Task: estimate the DFT-PBEsol result for Li2GeMoO6 in R-3 (at 4 GPa).
Answer: atomic volume 9.3 Å3/atom

Q: What does PET-OMat-S (machine-learned potential) give for HfZrSe4 in P-4m2?
A: The atomic volume is 24.4 Å3/atom.